DFT results

| Formula | Symmetry | Functional | Net moment [μB/atom] |
|---|---|---|---|
| B4CsS18Sc12Zr8 | Pmm2, orthorhombic | r2SCAN+rVV10 | 0.00 |
| corundum (aluminium oxide) | - | r2SCAN | 0.00 |